First-principles data

Formula  Space group  System  Functional  Remark  Result
α-quartz silica  -  hydrogen interstitial complexed with a nitrogen atom occupying an oxygen lattice site  hybrid DFT (HSE06)  N_O–H_i(-2) is lower with its parts further apart  (0/2−) thermodynamic transition level above the valence band edge 7.44 eV; (0/2−) thermodynamic transition level below the conduction band edge 0.34 eV
zinc-blende GaSb  F-43m  Be on Ga's site next to a vacancy of Sb  hybrid DFT (HSE06)  the host may rearrange around Be_Ga–v_Sb(-2)  total magnetic moment in charge state -2 0 μ_B